First-principles data

| crystal | case | functional | remark | isotropic ⁴³Ca hyperfine coupling a [MHz] | anisotropic ⁴³Ca hyperfine constant b (A∥ = a + 2b) [MHz] |
|---|---|---|---|---|---|
| alpha-gallium nitride | Ca-vacancy pair (Ca_Ga–V_N), charge +1, spin 1/2, about Cs symmetry, nucleus: Ca with 3 N at 2.21 to 2.25 Å, part of the defect, 3.21 Å from the atom with the most spin | DD-PBE0 on HSE06 geometries | the isotropic part lacks core polarization | -39.1 | -5.26 |
| monoclinic gallium(III) oxide | Ca-In pair (Ca_Ga–In_Ga), charge +1, spin 1, on the Ga site with 6 O at a mean 2.00 Å and the Ga site with 6 O at a mean 2.00 Å, about C1 symmetry, nucleus: Ca with 6 O at 2.13 to 2.32 Å, part of the defect, 2.32 Å from the atom with the most spin | PBEsol on HSE06 geometries | the isotropic part lacks core polarization | 2.12 | -0.17 |